First-principles data

[DFT (PBEsol)] Li2MgSiTe4 [I-4], keeping the Li2MgGeTe4 lattice: stiffness matrix element C33 = 33.58 GPa, stiffness matrix element C44 = 13.93 GPa, Poisson's ratio from the Hill-averaged bulk and shear moduli = 0.330, polycrystalline P-wave velocity = 3.127 km/s, transverse elastic wave velocity in the polycrystal = 1.575 km/s, Debye temperature derived from elastic moduli = 167.9 K
[DFT (PBEsol)] KLiCd3O4 [Cm]: heat of formation = -1.3 eV per atom